crystal, system, functional, remark, minimum energy thermochemically required for the reaction at 0 K [eV]
the gas-phase dissociative electron attachment e⁻ + GeH2F2 → GeHF2⁻ + H, -, B2GP-PLYP-D3(BJ)//ωB97X-D3(BJ), not checked against measurements, 0.92
the gas-phase dissociative ionization e⁻ + HiPr-fmd → CH3CHNCHNHCH(CH3)2 + CH3⁺ + 2 e⁻, "parent molecule: N,N'-diisopropylformamidine", PBE0-D3(BJ)//ωB97X-D3(BJ), -, 13.08
the gas-phase dissociative ionization e⁻ + GeH3(SiMe3) → GeH2(SiMe3)⁺ + H + 2 e⁻, -, CCSD(T)//ωB97X-D3(BJ), not checked against measurements, 10.44
the gas-phase dissociative ionization e⁻ + CuH(hfac) → CuH⁺ + hfac + 2 e⁻, hfac: hexafluoroacetylacetonato, ωB97M-V//ωB97X-D3(BJ), not checked against measurements, 12.10
ionizing collision of an electron with a free SnF2Cl2 molecule producing SnF2Cl + Cl⁺ + 2e, -, B2GP-PLYP-D3(BJ)//ωB97X-D3(BJ), not checked against measurements, 16.40
gas-phase electron-impact dissociative ionization e + HCOCl → CHCl⁺ + O + 2e, -, PBE0-D3(BJ)//ωB97X-D3(BJ), not checked against measurements, 16.83
electron-impact fragmentation of GeI3 gas into the cation GeI2⁺ and the atomic anion I⁻, -, r2SCAN-D4//ωB97X-D3(BJ), not checked against measurements, 7.04
the gas-phase dissociative ionization e⁻ + GeMeF3 → GeMeF2⁺ + F + 2 e⁻, -, PBE0-D3(BJ)//ωB97X-D3(BJ), not checked against measurements, 13.63
electron-impact fragmentation of HfCl4(OH2) gas into the cation HfCl3(OH2)⁺ and the atomic anion Cl⁻, -, r2SCAN-D4//ωB97X-D3(BJ), not checked against measurements, 7.66
the gas-phase ion-pair formation e⁻ + GaF3(CO) → GaF3⁻ + CO⁺ + e⁻, -, B2GP-PLYP-D3(BJ)//ωB97X-D3(BJ), not checked against measurements, 12.75
reaction CHClBrI(g) + e⁻ → CHBrI⁻(g) + Cl(g), -, PBE0-D3(BJ)//ωB97X-D3(BJ), not checked against measurements, 1.42
electron-impact fragmentation of AlFI2 gas into the cation AlI2⁺ and the atomic anion F⁻, -, ωB97M-V//ωB97X-D3(BJ), not checked against measurements, 10.27
gas-phase dissociative ionization e⁻ + Mo(NtBu)2Br → Mo(NtBu)Br⁺ + NtBu + 2 e⁻, -, r2SCAN-D4//ωB97X-D3(BJ), not checked against measurements, 11.63
gas-phase dissociative electron attachment e⁻ + Si(tBu)F3 → Si(tBu)F2 + F⁻, -, B2GP-PLYP-D3(BJ)//ωB97X-D3(BJ), not checked against measurements, 3.59
the gas-phase ion-pair formation e⁻ + SnH2Cl → SnHCl⁺ (rearranged) + H⁻ + e⁻, -, B2GP-PLYP-D3(BJ)//ωB97X-D3(BJ), not checked against measurements, 9.43
ionizing collision of an electron with a free GaH(AsH3) molecule producing Ga(AsH3) + H⁺ + 2e, -, r2SCAN-D4//ωB97X-D3(BJ), not checked against measurements, 16.31